## rock-salt InN, (001)-oriented surface, 7.0 Å thick
r²SCAN results
mean distance to the nearest neighbour: 2.314 Å
distance between the film's outermost nuclei: 4.635 Å
shortest distance between two atoms: 2.310 Å

## TaNbO₅ (Pmn2₁), (100)-oriented surface, 7.7 Å thick
PBEsol results
electron affinity: 4.06 eV

## In2SeS (R3m)
HSE06@PBE results
calculated band gap: 1.13 eV

## Zr10SiAsSb6 (P-31m)
MACE-MPA-0 (machine-learned potential) results
bulk modulus: 127 GPa